Compound	Space group	Case	Method	Calculated bandgap [eV]
Nb4Mn	I4/m	+1% biaxial strain in the (001) plane	HSE06 hybrid DFT	0.00